Calculated properties

gaseous Se(CF3)Cl, name: chloro(trifluoromethyl)selenium
functional: ωB97M-V//ωB97X-D3(BJ)
Se 4p share of the extra electron's orbital in the relaxed anion: 57 %
Cl 3p share of the extra electron's orbital in the relaxed anion: 36 %
root-mean-square radius of the extra electron's orbital in the relaxed anion: 2.0 Å

gaseous SeCl(OMe), name: chloro(methoxo)selenium
functional: ωB97M-V//ωB97X-D3(BJ)
Se 4p share of the extra electron's orbital in the relaxed anion: 81 %
Cl 3p share of the extra electron's orbital in the relaxed anion: 13 %
root-mean-square radius of the extra electron's orbital in the relaxed anion: 1.7 Å

gaseous Se(NMe2), name: (dimethylamido)selenium
functional: ωB97M-V//ωB97X-D3(BJ)
Se 4p share of the extra electron's orbital in the relaxed anion: 80 %
N 2p share of the extra electron's orbital in the relaxed anion: 13 %
root-mean-square radius of the extra electron's orbital in the relaxed anion: 1.8 Å

gaseous Se(SiMe3)Cl, name: chloro(trimethylsilyl)selenium
functional: ωB97M-V//ωB97X-D3(BJ)
Se 4p share of the extra electron's orbital in the relaxed anion: 62 %
Cl 3p share of the extra electron's orbital in the relaxed anion: 31 %
root-mean-square radius of the extra electron's orbital in the relaxed anion: 2.0 Å